DFT results

When interstitial O near the interface of amorphous HfO2 on amorphous InGaZn4O7 (1.6 Å into the amorphous HfO2 from interface 2, bonded to 1 O at charge +2, bonded to 1 Hf + 1 In + 2 Zn at charge -2) is calculated with r2SCAN (remark: one site in one model; a metastable level in HSE06; the glass itself may hold the carrier; the defect moves or rebonds away from this site; its depth differs with its charge; the same calculation in HSE06 missed its lab check), the +1/-2 trap level above the valence band edge of amorphous InGaZn$_{4}$O$_{7}$ is 1.00 eV.

When interstitial N near the a-Al$_{2}$O$_{3}$/a-InGaZn$_{4}$O$_{7}$ interface (in a-InGaZn$_{4}$O$_{7}$, 1.7 Å from interface 1, nearest neighbours 1 Al + 2 O (q = +3) and 1 O + 3 Zn (q = -1)) is calculated with TASK (remark: one site in one model; a metastable level in HSE06; the glass itself may hold the carrier; not converged with the cell's size; its depth differs with its charge; the same calculation in HSE06 missed its lab check), the +2/+1 trap level above the valence band edge of amorphous InGaZn$_{4}$O$_{7}$ is 2.01 eV.